First-principles data

r2SCAN molecular dynamics predicts that one impact of a neutral 25 eV Ar atom on bare (100) face of Al (incident along the normal, aimed at a point 0.1 Å from the highest Al atom, on a line that passes 0.10 Å from Al at the top and 1.90 Å from Al 2.1 Å below the top, slab at 0 K, depths below the host's highest atom, negative above it) (remark: one trajectory, not a mean) has a potential energy change ΔV at 63.2 fs along the trajectory of 7.57 eV, a potential energy change ΔV at 105.3 fs along the trajectory of 13.05 eV, a potential energy change ΔV at 147.7 fs along the trajectory of 11.30 eV, a potential energy change ΔV at 190.6 fs along the trajectory of 8.06 eV, a potential energy change ΔV at 245.1 fs along the trajectory of 6.82 eV and a potential energy change ΔV at 268.5 fs along the trajectory of 5.65 eV.

HSE06 gives In on Al's site near the interface of amorphous Al2O3 on amorphous InGaZnO4 (0.4 Å into the amorphous Al2O3 from interface 2, at a site bonded to 4 O) (remark: one site in one model; shallow levels aren't counted) a most stable charge state over the full E$_F$ range of the a-InGaZnO$_4$ bandgap of 0.00 e.

HSE06 on r2SCAN geometries gives heavily Mg-doped GaAlAs$_2$ (P-4m2) with 6.25% substitution on the Al sublattice (6.8×10²⁰ cm⁻³) (ordered alloy, periodic array of neutral dopants, at the undoped r2SCAN lattice, no spin-orbit coupling) (remark: this method missed its lab check) a theoretical shift in bandgap energy from the undoped to the doped crystal (host-like band edges) of -0.056 eV.

r2SCAN+rVV10 predicts that the band of the bend of OH bonded to Hf and Zr (mixed with the Zr-O stretch of OH bonded to Hf and Zr; the 3rd highest in wavenumber of 3 such; one mode per cell) at the reacting site after the step Zr-O-H* + HfCl4 → Zr-O-HfCl3* + HCl (earlier: ZrCl4 binds at O-H and loses Cl as HCl, then H2O replaces the grafted group's Cl with OH, releasing HCl (three times)) on α-cristobalite SiO$_2$(101) surface with 4.9 single silanol groups per nm² (1.6 nm² cell) (remark: such values missed their lab check in r2SCAN+rVV10; the product may have lower forms) has a wave number (harmonic) of 467 cm⁻¹.